First-principles data

Crystal; Symmetry; System; Theory; Result
molybdenum disulfide; -; Bi_Mo in a sheet, site fraction 1/12; PBE; "a-axis length 3.261 Å; thickness between the outermost atoms 3.166 Å; average of the 6 shortest interatomic distances from the doping site 2.702 Å; ΔA_atom/A_atom 5.038 %"
orthorhombic GeO7PSn3; Pmm2, no. 25; intermediate pair; PBE; "a-axis length 6.471 Å; lattice parameter b 6.693 Å; unit-cell parameter c 7.546 Å; minimum P–P separation 3.360 Å"